Formula  Symmetry  Case  Theory  Lowest formation energy of an AB + BA antisite defect pair [eV]
RbCuThSeS₂  Cmcm  elements: metals  r2SCAN meta-GGA  2.80